DFT results

DFT-PBE gives bismuth triiodide in No. 4 a density of 4.17 g/cm³, an energy above competing phases of 108 meV/atom and a cohesive energy of 1.99 eV/atom. In the lab, BiI3 (R-3) shows a cohesive energy of 1.62 eV per atom (heats of formation). In the lab, BiI3 (trigonal, D0_5 type, R-3) shows a density of 5.778 g/cm³.
r²SCANh gives thallium cadmium chloride in No. 62 a computed band gap of 4.16 eV.
DFT-HSE06 predicts that Na₂CdO₂ in No. 33 has a volume of 14.3 Å³ per atom.
DFT-r2SCAN gives CaMnAsF in No. 129 a density of 4.50 g/cm³, an energy above competing phases of -11 meV/atom and a cohesive energy of 4.44 eV/atom.
rev-vdW-DF2 gives PBrCl4 in P-43m a computed band gap of 1.97 eV.
r²SCAN+U gives Ca₄MnO₅ in No. 12 a largest atomic moment of 4.34 μB, a magnetisation of 0.00 T and a lead of parallel spins over the best other order of -3 meV per magnetic atom.
DFT-r2SCAN gives YU₂S₂ in No. 166 a density of 10.52 g/cm³, an energy above competing phases of 12 meV/atom, a cohesive energy of 5.79 eV/atom and a states at Fermi level of 0.98 per eV per atom.
PBE+U predicts that Fe₂OCl₄ in No. 36 has a density of 2.19 g/cm³.